{"compound": "FeRuTe4", "space_group": "P2/m", "system": "Bi_{Te} (3-fold site), substituted fraction x = 1/16", "method": "PBEsol", "substitution energy [eV]": 0.7}
{"compound": "ordered ZnS0.75Te0.25", "space_group": "Amm2", "system": "Bi_{Te}, substituted fraction x = 1/4", "method": "vdW-DF2", "remark": "doubtful: it includes the strain energy of another functional's geometry", "substitution energy [eV]": 1.9}
{"compound": "inverse spinel diiron nickel tetraoxide", "space_group": "Imma", "system": "Cr_{Ni}, substituted fraction x = 1/4", "method": "r2SCAN+rVV10", "substitution energy [eV]": -3.0}
{"compound": "HInO2", "space_group": "P2_13", "system": "Tl_{In}, substituted fraction x = 1/8", "method": "r2SCAN+rVV10", "substitution energy [eV]": 2.7}
{"compound": "Pd12Zn3Bi", "space_group": "P4/mmm", "system": "Al substituting for Zn (site 2 of 2), 1 in 6", "method": "r2SCAN", "substitution energy [eV]": -1.2}
{"compound": "AuPt8", "space_group": "I4/mmm", "system": "Ga_{Pt} (next to 1 Au and 11 Pt), substituted fraction x = 1/24", "method": "SevenNet-0 (machine-learned potential)", "substitution energy [eV]": -1.6}
{"compound": "CGaMo2 MAX phase", "system": "Si_{C}, substituted fraction x = 1/8", "method": "r2SCAN+D3(BJ)-ATM+SOC", "substitution energy [eV]": 2.1}
{"compound": "AlGa7N5P3", "space_group": "P3m1", "system": "As_{N} (site 5 of 5), substituted fraction x = 1/15", "method": "vdW-DF2", "remark": "doubtful: it includes the strain energy of another functional's geometry", "substitution energy [eV]": 1.4}
{"compound": "CaO4Rh3", "space_group": "Pm-3n", "system": "F_{O}, substituted fraction x = 1/16", "method": "rMS-RPBEl", "remark": "doubtful: it includes the strain energy of another functional's geometry", "substitution energy [eV]": -0.1}
{"compound": "α-stannous sulfide", "space_group": "Pnma", "system": "Rh_{Sn}, substituted fraction x = 1/16", "method": "BLYP", "remark": "doubtful: it includes the strain energy of another functional's geometry", "substitution energy [eV]": 1.8}
{"compound": "TaGe2 (tantalum digermanide)", "space_group": "P3_212", "system": "Sb_{Ge}, substituted fraction x = 1/18", "method": "PET-MAD-S 1.6 (machine-learned potential)", "substitution energy [eV]": 1.1}
{"compound": "Mg2SeTe", "space_group": "R3m", "system": "Cl substituting for Se, 1 in 16", "method": "PBEsol", "substitution energy [eV]": 1.0}